With AFQMC on cohesion (with the RPA's size correction), we obtain for tetragonal Mg4 P1 S4 Sc1 (space group I4/m) an auxiliary-field QMC cohesive energy E_coh of 4.23 eV per atom and a correlation share of E_coh of 34 %. Calculations on tetragonal Li1 N2 P1 (space group I-42d) with AFQMC on cohesion (with the RPA's size correction) yield an auxiliary-field QMC cohesive energy E_coh of 4.64 eV per atom and a correlation share of E_coh of 45 %. Calculations on tetragonal Ag2 Mg1 S4 Sn1 (space group P-42m) with AFQMC on cohesion (with the RPA's size correction) yield an auxiliary-field QMC cohesive energy E_coh of 3.52 eV per atom and a correlation share of E_coh of 42 %. With AFQMC on cohesion (with the RPA's size correction), we obtain for HgZnO2 (space group R-3m) an auxiliary-field QMC cohesive energy E_coh of 2.83 eV per atom and a correlation share of E_coh of 62 %. Calculations on monoclinic O6 Pt1 Y2 Zr1 (space group C2/m) with AFQMC on cohesion (with the RPA's size correction) yield an auxiliary-field QMC cohesive energy E_coh of 6.89 eV per atom and a correlation share of E_coh of 33 %. Calculations on InGaAs2 (space group I-42d) with AFQMC on cohesion (with the RPA's size correction) yield an auxiliary-field QMC cohesive energy E_coh of 3.24 eV per atom and a correlation share of E_coh of 50 %. With AFQMC on cohesion (with the RPA's size correction), we obtain for tetragonal Be4 P2 S1 (space group I-4m2) an auxiliary-field QMC cohesive energy E_coh of 4.06 eV per atom and a correlation share of E_coh of 34 %. Calculations on AgScS2 (space group P3m1) with AFQMC on cohesion (with the RPA's size correction) yield an auxiliary-field QMC cohesive energy E_coh of 4.61 eV per atom and a correlation share of E_coh of 36 %. Calculations on rhombohedral Mo1 N2 Zn1 (space group R3m) with AFQMC on cohesion (with the RPA's size correction) yield an auxiliary-field QMC cohesive energy E_coh of 4.85 eV per atom and a correlation share of E_coh of 76 %. With AFQMC on cohesion (with the RPA's size correction), we obtain for rhombohedral Br3 Li1 Sn1 (space group R3c) an auxiliary-field QMC cohesive energy E_coh of 3.10 eV per atom and a correlation share of E_coh of 39 %. With AFQMC on cohesion (with the RPA's size correction), we obtain for rocksaline MgWN2 an auxiliary-field QMC cohesive energy E_coh of 6.09 eV per atom and a correlation share of E_coh of 56 %. With AFQMC on cohesion (with the RPA's size correction), we obtain for orthorhombic Cs2 Sr1 Te2 (space group Ibam) an auxiliary-field QMC cohesive energy E_coh of 3.03 eV per atom and a correlation share of E_coh of 31 %.